Calculated properties

When the reaction Ru(C6H6)(tmm)* → Ru(C6H6)* + tmm* on Ru(0001) precovered with 10.1 H per nm² (1.59 nm² cell, tmm: trimethylenemethane) is calculated with harmonic transition-state theory on optB88-vdW//rev-vdW-DF2 (remark: the same calculation in rev-vdW-DF2 missed its lab check on clean surfaces' barriers; the barrier may be too high, as the path starts above the reactants' lowest state; the search may have missed a lower arrangement of the layer; the path may rise further; any barrier to entering the layer is left out; only an estimate, as no saddle converged; may be too fast, as any rise to the separated fragments isn't counted), the decadic logarithm of the reactive sticking coefficient at 300 °C in the absence of blocking by the layer is 0.0.
We ran harmonic transition-state theory on RPBE//rev-vdW-DF2 on the surface reaction H2O_ads → OH_ads + H_ads on Mo(321) with 1.2 × 10¹⁴ cm⁻² of preadsorbed C6H6 (lateral cell area: 1.67 nm²) (remark: any barrier to entering the layer is left out) and found that its decadic logarithm of the reactive sticking coefficient at 300 °C in the absence of blocking by the layer is -2.8.
When the reaction AlH3(N(CH3)3)* → AlH2(N(CH3)3)* + H* on Ir(111) precovered with 6.8 Cl per nm² (1.03 nm² cell) is calculated with harmonic transition-state theory on r2SCAN+rVV10//rev-vdW-DF2 (remark: the same calculation in rev-vdW-DF2 missed its lab check on clean surfaces' barriers; the saddle has no imaginary mode on a rigid slab; may be too fast, as any rise to the separated fragments isn't counted), the decadic logarithm of the reactive sticking coefficient at 300 °C in the absence of blocking by the layer is 0.0.